DFT results

Task: estimate the HSE06 result for HfCo4Ag (F-43m).
Answer: density of states within about 0.4 eV of the Fermi level 0.412 states/eV per atom, spin polarisation near the Fermi level -17.57 % and largest spin moment on one atom 1.926 μB

Q: What does GAM give for a neutral Y vacancy defect in CaYZn₄ (Immm) (24-atom cell, from the pure elements) (remark: doubtful: it includes the strain energy of another functional's geometry)?
A: The formation energy is 2.47 eV.

Q: What does r2SCAN+D3(BJ) give for AgF₁₂Nb₂ (P-1)?
A: The volume is 14.0 Å³/atom.

Task: estimate the PET-OMat-S (machine-learned potential) result for a Pd-for-Cu substitution in Cu₄In₂MgTi (P4/mmm) (1 in 16).
Answer: substitution energy -1.08 eV